compound & space group & system & theory & VBM depth below vacuum [eV] \\
\hline
SrZrO$_3$(001) & C2/c & 5.5 Å slab & HSE06 & 6.9 \\
AgTeI(100) & C2/m & 10.9 Å slab & TM & 5.3 \\